Within r2SCAN, Ag2AuVS4 (I-42m) (remark: has imaginary modes) is found to have a most imaginary phonon frequency of -16 cm-1.
Within r2SCAN and r2SCAN+rVV10, Zn2SiTe4 (I-42m) is found to have an electronic permittivity of 8.23, an ionic permittivity of 2.21, a refractive index of 2.87, a birefringence of 0.044, a reflectance below the gap of 0.233 and an electronic polarisability of 35.2 Å³ per formula unit.
Within r2SCAN+rVV10, ordered Cd0.8Zn0.2Te (R3m) (300 K) is found to have a lattice thermal conductivity within one 100 nm grain (a) of 2.1 W/(m K), a lattice thermal conductivity within one 100 nm grain (b) of 2.1 W/(m K) and a lattice thermal conductivity within one 100 nm grain (c) of 1.6 W/(m K).
Holes in MgHg2CdSe4 (I-42m) was studied in r2SCAN with spin–orbit coupling (remark: The undoped crystal's own electrons and holes change the coefficient by 10 μV/K or more up to 10¹⁸ per cm³ at 600 K and up to 10¹⁹ at 900 K, and the second set's often at heavier doping and lower temperature too. Those values, of which some even have their sign reversed, hang on the gap, and on giving electrons and holes the same relaxation time. r2SCAN usually makes a gap too narrow. HSE06 gives these bands a gap of 1.03 eV), where its Seebeck coefficient at 600 K (doping 1e+18 per cm³) equals 604 μV/K, its Seebeck coefficient at 600 K (doping 1e+19 per cm³) equals 430 μV/K, its Seebeck coefficient at 600 K (doping 1e+20 per cm³) equals 242 μV/K and its Seebeck coefficient at 600 K (doping 1e+21 per cm³) equals 104 μV/K.